Calculated properties

Within transition-state theory on optB88-vdW//r²SCAN+rVV10, the reaction MoO2Br* + H2 → MoHO2* + HBr on SiOCH-like methylated a-SiO2 (2.8 Si-CH3/nm², 1.4 OH/nm²) after MoO2Br2 has reacted with surface O-H to give surface O-MoO2Br and release HBr (A = 1.45 nm², P = 10 Pa) (remark: not checked against measurements; one patch of a glass that a learned potential made; the slab may have a lower form) is found to have an activation energy of the reaction from the adsorbed state, from the local Arrhenius slope at 250 °C of 1.50 eV, a log10 of the forward rate constant from the adsorbed state (s⁻¹) at 250 °C of -4.6, a log10(k_rev/s⁻¹) at 250 °C of 9.2, an E_A (Arrhenius) for volatile product desorption at 250 °C of 0.33 eV, a lg(k_des/s⁻¹) for gaseous product desorption, T = 250 °C of 11.3 and a log10 of the reaction probability per impingement at T = 250 °C of -17.0.